Calculated properties

rutile GeO$_{2}$, substitutional C on the O site, uncharged defects at 1E20/cm3, 300 K, relaxation-time approx. by HSE06 (partly with r2SCAN force constants) + T-matrix and Boltzmann transport (remark: the same calculation in r2SCAN missed its lab check; the change in the bonds probably reaches beyond the atoms calculated) => phonon frequency (below which 50% of the heat is carried) 3.9 THz, phonon mean free path (below which 50% of the heat is carried) 68 nm